Calculated properties

| crystal | space group | method | remark | formation energy from the elements [eV per atom] |
|---|---|---|---|---|
| La5AgS8 (lanthanum silver sulfide) | I-4 | r²SCAN | - | -2.27 |
| ordered Cs0.75Rb0.25Cl | Cmmm | SCAN | doubtful: it includes the strain energy of another functional's geometry | -2.23 |
| Y2Sc6N | Fm-3m | WC | doubtful: it includes the strain energy of another functional's geometry | -0.34 |
| ordered Hf0.5Ti0.5B2 | Pmmm | mBEEF | - | -1.02 |
| Ti3NiPd2Ge3 (titanium nickel palladium germanide) | Amm2 | r²SCAN | - | -0.70 |
| Rh-Au-Ag compound RhAuAg4 | Pmmm | GGA-PBEsol | - | 0.11 |
| ordered Sc0.4Ga0.4Al0.2N | R3m | GGA-PBEsol | - | -1.11 |
| Ta-Ni-Ga compound TaNiGa | I4mm | MACE-MPA-0 (machine-learned potential) | - | -0.33 |
| Cu3Sn4 | C2/m | GGA-PBEsol | - | -0.03 |
| V4C3 (vanadium carbide) | C2/m | vdW-DF2 | doubtful: it includes the strain energy of another functional's geometry | -0.43 |
| Ta-Pd-Rh-Al compound Ta2PdRh3Al2 | I4mm | r²SCAN | - | -0.81 |
| PbZnSn2Se4 | Pmmm | TM | doubtful: it includes the strain energy of another functional's geometry | -0.42 |
| Sr2CuO2Br | R-3m | GGA-PBEsol | - | -2.15 |
| ordered Mg0.6Zn0.4O | I4/mmm | LDA | doubtful: it includes the strain energy of another functional's geometry | -2.69 |
| PdSnTe2 (palladium tin telluride) | R-3m | GGA-PBEsol | - | -0.28 |
| RbBrF6 | R-3m | GGA-PBEsol | - | -1.60 |